DFT results

Compound & Symmetry & Case & Theory & Result \\
\hline
SnSe0.1Te0.9 & Pnma & random alloy & HSE & gaps to the conduction edge at other points (near k = (0, 0.3, 0.24)) 0.86 eV; gaps to the conduction edge at other points (near k = (0, 0.22, 0)) 0.92 eV; gaps to the conduction edge at other points (near k = (0, 0.32, 0)) 0.94 eV \\
Cu2GeSe1.467S1.533 & Imm2 & configurationally random alloy & HSE & gaps to the conduction edge at other points (near k = (0, 1, 0.27)) 0.36 eV \\
BiAsTe3 & R-3m & random alloy & HSE & gaps to the conduction edge at other points (near k = (0, 0.1, 1.18)) 0.98 eV \\